Simulation summary

formula & space group & system & functional & remark & result \\
\hline
copper & Fm$\bar{3}$m & ordered substitutional alloy with Zn occupying 1/16 of the Cu sites, neutral Im-3m Cu$_{15}$Zn cell, [110] uniaxial tensile loading, all other stresses relaxed to zero & r²SCAN & - & lateral strain in the [001] direction at 8.8% elongation -8.6 %; lateral strain in the [001] direction at 10% elongation -10.3 % \\
interstitial H in amorphous In-Ga-Zn oxide (In:Ga:Zn = 2:3:1) & - & 174-atom sample no. 3, Fermi level at the conduction band minimum, against ½H2 & HISS & a learned potential made the glass; not checked against measurements; includes a lasting rearrangement of the glass & formation energy of a hydroxyl with two nearby trapped electrons at the most stable site in charge state -1 -0.39 eV \\
amorphous In-Ga-O with In:Ga = 1:5 & - & Ga atom (bonded to 4 O; 3.55 Å from the defect) at interstitial H (charge +1; as a hydroxyl; nearest metals Ga at 2.3 Å, In at 2.6 Å, Ga at 2.7 Å, In at 2.9 Å and In at 2.9 Å) & HSE06 on r²SCAN geometries & such values missed their lab check; a learned potential made the glass & C_Q (e²qQ/h) of ⁷¹Ga 33.7 MHz \\
zinc-blende SiGe & F-43m & Zn on Si's site, an ordered alloy, charge -1, spin 1/2, about Cs symmetry, nucleus: Si with 4 Ge at 2.40 to 2.41 Å, 6.08 Å from the atom with the most spin & PBEsol on HSE06 geometries & probably depends on the cell's size; the isotropic part lacks core polarization & isotropic part of the ²⁹Si hyperfine tensor -6.26 MHz; anisotropic ²⁹Si hyperfine constant b (A∥ = a + 2b) -2.96 MHz \\
aqueous cleavage of the Si-O bond of Si(CH$_2$OH)(OH)$_2$-OSiH$_3$ (a cluster model of a low-k film or a silane's monolayer) by HF with H$_3$O⁺ & - & with 3 extra water molecules treated explicitly, 1 mol L⁻¹ preassembled etchant, via an associative pathway & ωB97M-V/C-PCM//B3LYP-D4 & this method missed its lab check & Gibbs free energy of the reactant complex relative to the separated reactants at 25 °C 12.8 kJ mol⁻¹; Gibbs free energy of the first transition state (Si-F bond formation and H transfer) relative to the separated reactants at 25 °C 53.3 kJ mol⁻¹; G(first intermediate, adduct) − G(separated reactants) at 25 °C 44.3 kJ mol⁻¹; ΔG of the second intermediate vs. separated reactants (adduct, 25 °C) 21.0 kJ mol⁻¹; G(product complex) − G(separated reactants) at 25 °C 4.6 kJ mol⁻¹ \\
reaction H2O* + O* → 2 OH* on Ru/Si-terminated CsCl-type RuSi(110) precovered with 14.4 Si per nm² & - & surface cell area 0.97 nm² & rev-vdW-DF2 & this method missed its lab check on clean surfaces' barriers; the surface itself rearranges & E$_a$ relative to separately adsorbed reactants 0.38 eV \\
TiAlN2 & I41/amd & interstitial Mg, an ordered alloy & PBEsol on r²SCAN geometries & not checked against measurements; a lower, disordered structure isn't counted; it pushes an atom of Al off its site & dissolution energy of Mg, referenced to bulk Mg 8.46 eV \\
the reaction cyclo[C(CHO)CHCHCHCH]* + O* → cyclo[C(CO)CHCHCHCH]* + OH* on Rh(100) & - & - & RPBE//rev-vdW-DF2 & not checked against measurements & energy of reaction with all species adsorbed separately -0.27 eV \\
orthorhombic (Pca2_1) HfO$_2$(001) ferroelectric capacitor with Zr(0001) electrodes at zero bias & - & thickness 8 cation layers, hcp-Zr strained to the film's in-plane lattice, single domain, abrupt interfaces, cubic fluorite as the polarization reference & PBEsol with a finer k-mesh on r²SCAN+rVV10 geometries & the same calculation in r2SCAN+rVV10 missed its lab check; the electrode is strained by up to 7.1%; an electrode reconstructed; includes any change in the interface's bonding & change in electron Schottky barrier height on polarization reversal (P away from minus toward the electrode) -0.23 eV \\
unsupported (001) nanosheet comprising 2 cationic layers of t-Hf$_{0.5}$Zr$_{0.5}$O$_2$ (P42/nmc) & - & Miller indices referred to a 3.6 × 3.6 × 5.2 Å cell, alternating Hf and Zr planes, 2 H$_2$O adsorbed per 26 Å² cell on each surface & PBEsol on r²SCAN+rVV10 geometries & not checked against measurements; it may have no barrier to the lower form; only metastable & ΔE vs. bulk m-phase (P21/c) and free H$_2$O at 0 K 17.9 meV per cation \\
gallium nitride & - & complex formed by Cd incorporated on the Ga sublattice and In incorporated on the Ga sublattice, charge 0, spin 1/2, about Cs symmetry, nucleus: N with 3 Ga at 1.94 to 1.95 Å and 1 Cd at 2.25 Å, with the most spin & r²SCAN on HSE06 geometries & - & e²Qq/h (¹⁴N) 1.91 MHz; N↑ − N↓ in the atom's Voronoi cell 0.367 electrons \\
amorphous In-Zn-O with In:Zn = 1:2 & - & metal with a share of the trapped electrons at an O vacancy holding one H (charge -1; with two electrons trapped on metals) & HSE06 on r²SCAN geometries & such values missed their lab check; a learned potential made the glass; most sites may ionize in a larger cell; some sites include a lasting rearrangement of the glass; most sites are probably less stable than at charge +1 & ⁶⁷Zn QCC magnitude (C_Q), avg. of 19 sites where the metal is Zn 22.7 MHz; smallest absolute ⁶⁷Zn quadrupole coupling constant C_Q among 19 sites occupied by Zn 7.0 MHz; ⁶⁷Zn NMR quadrupolar coupling magnitude abs(C_Q), highest of 19 Zn sites 47.4 MHz; 1σ scatter of absolute ⁶⁷Zn C_Q values over 19 sites occupied by Zn 12.6 MHz; average of abs(C_Q) for zinc-67 over the 4 sites where it is bound to 2 O 43.5 MHz; average of abs(C_Q) for zinc-67 over the 15 sites where it is bound to 3 O 17.1 MHz \\
gallium arsenide & - & complex formed by Zn incorporated on the Ga sublattice and a vacant As site, charge +1, spin 1/2, about Cs symmetry, nucleus: As with 4 Ga at 2.45 to 2.47 Å, 2.45 Å from the atom with the most spin & PBEsol on HSE06 geometries & this charge is never the stable one & arsenic-75 quadrupolar coupling constant C$_Q$ 23.7 MHz; N↑ − N↓ in the atom's Voronoi cell 0.042 electrons \\
V_O defect in the interface region of a-Y$_2$O$_3$ on a-SiO$_2$ & - & z = 4.3 Å into a-Y$_2$O$_3$ (z = 0 at interface 1), bonding neighbors: 3 Y & TASK & one site in one model; shallow levels aren't counted; a lower structure may be missing & equilibrium charge state for E$_F$ = E$_{VBM}$ of a-Y$_2$O$_3$ 2 e; q at E$_F$ = E$_{CBM}$ of amorphous Y$_2$O$_3$ 0.00 e \\
the gas-phase protolysis In(NH2)2Cl + NH3 → In(NH2)3 + HCl & - & - & PBE0-D3(BJ)//ωB97X-D3(BJ) & - & ΔH$_{rxn}$ at 298 K 115.9 kJ mol⁻¹ \\
titanium disilicide & Cmcm & complex formed by a N interstitial and a vacant Ti site & RPBE + defect scattering theory & not checked against measurements & direction-averaged residual resistivity per atomic percent in the dilute limit 83.3 μΩ cm per at.% \\